We ran r²SCAN on hexagonal Hf2TaNbN4 (space group P-6m2, No. 187) (ordered P-6m2 structure with 20% unlike-atom pairs) and found that its formation energy from the elements is -1.60 eV/atom.

When orthorhombic YScGaN3 (space group Imm2, No. 44) is calculated with rSCAN (remark: doubtful: it includes the strain energy of another functional's geometry), the formation energy from the elements is -1.34 eV/atom.

When rhombohedral Ni4GeSi3 (space group R3, No. 146) is calculated with revPBE, the formation energy from the elements is -0.30 eV/atom.

When hexagonal Pb6Se5Te (space group P-6m2, No. 187) is calculated with r²SCAN, the formation energy from the elements is -0.53 eV/atom.